DFT results

Crystal; Symmetry; Method; Remark; Result
Cu2ThBr6; P-31m; r²SCAN+D3(BJ); doubtful; directional harmonic mean hole mass ⟨1/mh*⟩⁻¹ 1.969 m0
As3B7P2Sb2; R3m; TASK; -; directional harmonic mean hole mass ⟨1/mh*⟩⁻¹ 0.253 m0
Au3CsRb2; P4/mmm; DFT (PBEsol); doubtful: the gap is so narrow that the bands may be inverted; directional harmonic mean hole mass ⟨1/mh*⟩⁻¹ 0.131 m0
AlIn3S6; Cm; WC; doubtful; directional harmonic mean hole mass ⟨1/mh*⟩⁻¹ 0.799 m0
B2NP; Pmn2_1; optPBE-vdW; -; directional harmonic mean hole mass ⟨1/mh*⟩⁻¹ 0.382 m0
Ge4S2SnTe3; Cm; optB86b-vdW; -; directional harmonic mean hole mass ⟨1/mh*⟩⁻¹ 0.123 m0
NaSrP; F-43m; DFT (PBEsol); doubtful; directional harmonic mean hole mass ⟨1/mh*⟩⁻¹ 1.212 m0
H2SeTe3Y2; Pm; rVV10; -; "directional harmonic mean hole mass ⟨1/mh*⟩⁻¹ 0.333 m0; Voigt–Reuss–Hill shear modulus 14.21 GPa; Hill-averaged Young's modulus 35.41 GPa; highest phonon frequency at q = 0 for the cell used in the calculation 1986 cm⁻¹; excess enthalpy over a mechanical mixture of P21/m YHSe2 and P21/m YHTe2 10.34 meV per atom; isotropic Poisson ratio (VRH) 0.246"
Sr2SH2; I4/mmm; MS2; doubtful; directional harmonic mean hole mass ⟨1/mh*⟩⁻¹ 1.237 m0
AlCaHSn; P3m1; PBEsol+D3(BJ); -; directional harmonic mean hole mass ⟨1/mh*⟩⁻¹ 0.233 m0
RbMgAgTe2; I-4m2; DFT (PBEsol); doubtful; directional harmonic mean hole mass ⟨1/mh*⟩⁻¹ 0.877 m0
AlGaInP3; Pmm2; DFT (r2SCAN); -; directional harmonic mean hole mass ⟨1/mh*⟩⁻¹ 0.295 m0
Al2As2GaInSb2; P2; SCAN+rVV10; -; directional harmonic mean hole mass ⟨1/mh*⟩⁻¹ 0.126 m0
GeO6Y2Zn; R3; MN15-L; doubtful; directional harmonic mean hole mass ⟨1/mh*⟩⁻¹ 1.900 m0
N5Nb2Ta; Cmc2_1; AM05; -; directional harmonic mean hole mass ⟨1/mh*⟩⁻¹ 0.539 m0
Ba2CaO5Si; P-42m; DFT (r2SCAN); doubtful; directional harmonic mean hole mass ⟨1/mh*⟩⁻¹ 1.010 m0
Ag2CdI4 (silver tetraiodocadmate); P-42m; DFT (r2SCAN); -; directional harmonic mean hole mass ⟨1/mh*⟩⁻¹ 0.653 m0
Be2Zn4Se2Te3S; Cm; DFT (r2SCAN); -; "directional harmonic mean hole mass ⟨1/mh*⟩⁻¹ 0.305 m0; highest phonon frequency at q = 0 for the cell used in the calculation 525.5 cm⁻¹; excess enthalpy over a mechanical mixture of P3m1 BeZn2SeTe2 and P3m1 BeZn2SeS2 5.917 meV per atom"
Al3N5Sc2; Imm2; vdW-DF-cx; doubtful; directional harmonic mean hole mass ⟨1/mh*⟩⁻¹ 4.243 m0
Ag2FH2Rb; I4/mmm; TM; -; directional harmonic mean hole mass ⟨1/mh*⟩⁻¹ 0.195 m0
InN6Sc2Y3; P4/mmm; DFT (r2SCAN); -; directional harmonic mean hole mass ⟨1/mh*⟩⁻¹ 0.405 m0
AgF3Li2; Immm; r²SCAN+SOC; -; directional harmonic mean hole mass ⟨1/mh*⟩⁻¹ 1.553 m0
Al5AsNP3; Imm2; DFT (PBEsol); doubtful; directional harmonic mean hole mass ⟨1/mh*⟩⁻¹ 0.339 m0
K2NaLiTe2; P-4m2; DFT-LDA; doubtful; directional harmonic mean hole mass ⟨1/mh*⟩⁻¹ 0.620 m0
Cd2InNaS2Se2; Fmm2; HLE16; -; directional harmonic mean hole mass ⟨1/mh*⟩⁻¹ 0.853 m0
Mg3Se5Zn2; I-4m2; DFT (PBEsol); -; "directional harmonic mean hole mass ⟨1/mh*⟩⁻¹ 0.384 m0; Voigt–Reuss–Hill shear modulus 18.58 GPa; Hill-averaged Young's modulus 50.01 GPa; C11 86.65 GPa; C12 28.36 GPa"
Cl6K2LaRb; R3; DFT (PBEsol); doubtful; directional harmonic mean hole mass ⟨1/mh*⟩⁻¹ 9.130 m0
AgGeInS4; I-4; DFT (r2SCAN); doubtful; directional harmonic mean hole mass ⟨1/mh*⟩⁻¹ 1.009 m0
F4InLu3O4; P1; DFT (PBEsol); doubtful; directional harmonic mean hole mass ⟨1/mh*⟩⁻¹ 1.802 m0
AsBaHgK; F-43m; DFT (r2SCAN); -; directional harmonic mean hole mass ⟨1/mh*⟩⁻¹ 0.380 m0
O5Pd2Y2; P4_2/m; r²SCAN+D3(BJ)-ATM; -; "directional harmonic mean hole mass ⟨1/mh*⟩⁻¹ 2.885 m0; highest phonon frequency at q = 0 for the cell used in the calculation 624.2 cm⁻¹"
AgAl4ScSe8; R3m; DFT (r2SCAN); -; "directional harmonic mean hole mass ⟨1/mh*⟩⁻¹ 0.456 m0; highest phonon frequency at q = 0 for the cell used in the calculation 371.6 cm⁻¹; excess enthalpy over a mechanical mixture of F-43m Sc5AgSe8 and F-43m Al5AgSe8 13.66 meV per atom"